DFT results

Crystal; Symmetry; Case; Method; Remark; Result
(010) C54 TiSi2 surface; Fddd, No. 70; 10.2 Å film; DFT (LDA); -; surface energy 2.27 J/m2
MnP-type PdSi; Pnma; (010) surface, 6.8 Å film; PW91; doubtful: it includes the strain energy of another functional's geometry; surface energy 1.33 J/m2
BiSb3Te6; Cm; neutral Te vacancy (next to 1 Bi and 2 Sb), 30-atom cell; PBE+rVV10L; doubtful: the average over energy may be far from the value at the Fermi level itself, and can even change the other way; density of states N(E) averaged over approximately EF ± 0.4 eV 0.186 states/eV per atom
ZrN; P6_3/mmc, No. 194; P incorporated on the N sublattice, 5.56% P; DFT-PBE; -; density of states N(E) averaged over approximately EF ± 0.4 eV 0.279 states/eV per atom